Computed values

O vacancy in the vicinity of the a-InGaZnO₄/a-Al₂O₃ interface, 2.5 Å into the amorphous InGaZnO4 from interface 2, total charge +2, reaction: H in the O vacancy + H on a nearby anion → the vacancy + H2 by HISS (remark: one path at one site in one model; an end point may not be fully relaxed; the reactants have a lower arrangement; not checked against measurements) → forward barrier 1.11 eV, reaction energy (final less initial state) 0.46 eV
O vacancy near the SiO₂/Si₀.₇₅Ge₀.₂₅(001) interface, Si₀.₇₅Ge₀.₂₅ coherently strained to Si, 0.9 Å into the Si0.75Ge0.25 from interface 1, total charge 0, reaction: Si-Si + HF → Si-F + H-Si by DFT (r2SCAN) (remark: one path at one site in one model; the reactants have a lower arrangement; not checked against measurements) → forward barrier 0.77 eV, reaction energy (final less initial state) -1.64 eV
a regular Si-Si bond near the interface of SiO2 on Si(001) (model 3), 1.6 Å into the Si from interface 1, total charge 0, reaction: Si-Si + HF → Si-F + H-Si by HISS (remark: one path at one site in one model; an end point may not be fully relaxed; not checked against measurements) → forward barrier 2.02 eV, reverse barrier 2.24 eV, reaction energy (final less initial state) -0.22 eV
N3≡Ga• dangling bond near the Si₃N₄/GaN polar-face interfaces, 0.6 Å into the GaN from interface 1, the Ga face, (0001), of GaN against Si3N4, total charge +1, reaction: Ga-H + H on an anion → bare Ga + H2 by HISS (remark: one path at one site in one model; not checked against measurements) → forward barrier 1.46 eV, reverse barrier 0.45 eV, reaction energy (final less initial state) 1.01 eV
regular Hf-O bond near the interface of HfO2/nitrided SiO2 on Si(001), 1.1 Å into the amorphous SiO2 from interface 2, the first interface of SiO2 with HfO2, total charge 0, reaction: Hf-O + H2 → Hf-H + H-O by hybrid DFT (HSE06) (remark: one path at one site in one model; the bonds that change differ from those named; an end point may not be fully relaxed; not checked against measurements) → forward barrier 2.34 eV, reverse barrier 0.77 eV, reaction energy (final less initial state) 1.57 eV
threefold-coordinated Ge atom bonded to two Ge and one O, close to the GeO₂/Ge(001) interface, 0.9 Å into the Ge from interface 1, total charge -1, reaction: Ge-H + H in a bond of the channel → bare Ge + H2 by hybrid DFT (HSE06) (remark: one path at one site in one model; the bonds that change differ from those named; not checked against measurements) → forward barrier 0.84 eV, reverse barrier 1.16 eV, reaction energy (final less initial state) -0.32 eV
C dangling bond (three Si back bonds) near the interface of SiO₂ with the polar faces of 4H-SiC, 0.8 Å into the 4H-SiC from interface 2, the C face, (000-1), of 4H-SiC against SiO2, total charge 0, reaction: C-H + H2O → C-OH + H2 by r2SCAN+rVV10 (remark: one path at one site in one model; the reactants have a lower arrangement; not checked against measurements) → forward barrier 5.98 eV, reaction energy (final less initial state) 2.33 eV
ordinary oxygen site in the vicinity of the interface of amorphous HfO₂ on amorphous InGa₃Zn₂O₈, 0.7 Å into the amorphous InGa3Zn2O8 from interface 2, total charge +1, reaction: O-H → H on another O, sought towards the channel's middle by hybrid DFT (HSE06) (remark: one path at one site in one model; an end point may not be fully relaxed; may include a change elsewhere in the stack; not checked against measurements) → forward barrier 0.12 eV
regular zinc-oxygen bond near the interface of amorphous HfO₂ on amorphous In₃GaZn₂O₈, 0.4 Å into the amorphous HfO2 from interface 2, total charge 0, reaction: Zn-O + H2 → Zn-H + H-O by HISS (remark: one path at one site in one model; the bonds that change differ from those named; not checked against measurements) → forward barrier 1.07 eV, reverse barrier 1.00 eV, reaction energy (final less initial state) 0.07 eV
O vacancy in the vicinity of the a-InGa₃Zn₂O₈/a-Al₂O₃ interface, 0.3 Å into the amorphous InGa3Zn2O8 from interface 1, total charge 0, reaction: the O vacancy + H2 → 2 H on its cations by DFT (r2SCAN) (remark: one path at one site in one model; not checked against measurements) → forward barrier 1.39 eV
oxygen vacancy (V_O) in the vicinity of the Si₄O₅N₂/Si(001) interface, 0.3 Å into the amorphous Si4O5N2 from interface 1, total charge 0, reaction: Si-Si + H2O → Si-OH + H-Si by HISS (remark: one path at one site in one model; an end point may not be fully relaxed; more than one step, with one saddle converged; the path dips below its start; not checked against measurements) → forward barrier 0.60 eV
oxygen vacancy (V_O) in the vicinity of the Al₂O₃/Ge(001) interface, 0.4 Å into the amorphous Al2O3 from interface 1, the upper (001) face of Ge against Al2O3, total charge 0, reaction: among the atoms of the O vacancy + H2, a step that breaks Ge-H, Ge-H and Al-O and forms Ge-H, Ge-H, Ge-O, O-Al, Al-O and Al-H by RPBE (remark: one path at one site in one model; a more direct path may be much lower; not checked against measurements) → forward barrier 0.75 eV, reverse barrier 0.60 eV
(Ga2Al)≡N• dangling bond near the Si₃N₄/polar Al₀.₂₅Ga₀.₇₅N interfaces, 0.8 Å into the Al0.25Ga0.75N from interface 2, the N face, (000-1), of Al0.25Ga0.75N against Si3N4, total charge +1, reaction: N-H + H on an anion → bare N + H2 by hybrid DFT (HSE06) (remark: one path at one site in one model; an end point may not be fully relaxed; more than one step, with one saddle converged; the path dips below its start; a lower spin state wasn't relaxed; not checked against measurements) → forward barrier 5.98 eV
a Ga dangling bond (backed by two As and one O) near the interface of Al2O3 on cation-terminated In0.5Ga0.5As(001), 0.5 Å into the In0.5Ga0.5As from interface 1, the upper cation-terminated (001) face of In0.5Ga0.5As against Al2O3, total charge 0, reaction: Ga• + H2 → Ga-H + H by DFT (r2SCAN) (remark: one path at one site in one model; the released atom ends up bonded, not free; not checked against measurements) → forward barrier 0.87 eV
regular Si-N bond near the interface of Si2N2O on Si(001), 2.2 Å into the amorphous Si2N2O from interface 1, total charge 0, reaction: Si-N + HF → Si-F + H-N by RPBE (remark: one path at one site in one model; the bonds that change differ from those named; may include a change elsewhere in the stack; more than one step, with one saddle converged; not checked against measurements) → forward barrier 0.59 eV, reverse barrier 2.12 eV
regular indium-oxygen bond near the interface of amorphous HfO₂ on amorphous InGaZn₄O₇, 0.7 Å into the amorphous InGaZn4O7 from interface 2, total charge 0, reaction: among the atoms of In-O + H2O, a step that breaks Zn-O, O-Hf, Hf-O, Hf-O and O-H and forms In-O, Zn-O, Hf-O and O-H by hybrid DFT (HSE06) (remark: one path at one site in one model; a more direct path may be much lower; not checked against measurements) → forward barrier 0.56 eV, reverse barrier 0.44 eV
Si dangling bond with mixed Ge/O/Si backbonding near the interface of a HfO₂/SiO₂ stack on Si₀.₇₅Ge₀.₂₅(001) pseudomorphic to Si, 0.6 Å into the Si0.75Ge0.25 from interface 1, the upper (001) face of Si0.75Ge0.25 against SiO2, total charge 0, reaction: Si-H → bare Si + H in a nearby bond by RPBE (remark: one path at one site in one model; the same calculation in HSE06 missed its lab check) → forward barrier 2.94 eV, reverse barrier 0.77 eV, reaction energy (final less initial state) 2.18 eV
V_O near the a-SiO₂/a-InGaZnO₄ interface, model 2, 0.5 Å into the amorphous InGaZnO4 from interface 1, total charge +1, reaction: H in the O vacancy → the vacancy + H on a nearby anion by DFT (r2SCAN) (remark: one path at one site in one model; not checked against measurements) → forward barrier 2.17 eV, reverse barrier 1.53 eV, reaction energy (final less initial state) 0.64 eV
(Ga2Al)≡N• dangling bond near the SiO₂/polar Al₀.₂₅Ga₀.₇₅N interfaces, 0.8 Å into the Al0.25Ga0.75N from interface 2, the N face, (000-1), of Al0.25Ga0.75N against SiO2, total charge 0, reaction: N• + H2 → N-H + H by HISS (remark: one path at one site in one model; the start is hardly a minimum; the reactants have a lower arrangement; not checked against measurements) → forward barrier 0.04 eV, reaction energy (final less initial state) -0.73 eV